Calculated properties

Q: What does r2SCAN+rVV10 give for Ba2TiPdO6 (space group Fm-3m) (remark: doubtful: it includes the strain energy of another functional's geometry)?
A: The formation energy per atom is -2.6 eV/atom.

Task: estimate the r2SCAN+D4 result for LaAgSi (space group I-4m2) (remark: doubtful: it includes the strain energy of another functional's geometry).
Answer: formation energy per atom -0.6 eV/atom

Q: What does PET-MAD-S 1.6+D3(BJ) (machine-learned potential) give for rhombohedral Mg₄RbSb₃ (space group R-3m, no. 166)?
A: The formation energy per atom is -0.6 eV/atom.

Task: estimate the LDA result for tetragonal CuPt₃ (space group I4/mmm, no. 139).
Answer: formation energy per atom -0.1 eV/atom

Q: What does OFR2 give for hexagonal Hf₄AsSnN₂ (space group P-6m2, no. 187)?
A: The formation energy per atom is -1.3 eV/atom.

Task: estimate the r2SCAN+SOC result for trigonal Ir₃ZrY₂ (space group P-3m1, no. 164).
Answer: formation energy per atom -0.8 eV/atom

Q: What does rSCAN give for rhombohedral TaAu₃S₃Te (space group R3m, no. 160) (remark: doubtful: it includes the strain energy of another functional's geometry)?
A: The formation energy per atom is -0.4 eV/atom.

Task: estimate the RPA@r2SCAN result for In2ZnZrN4 (space group Pm).
Answer: formation energy per atom -0.4 eV/atom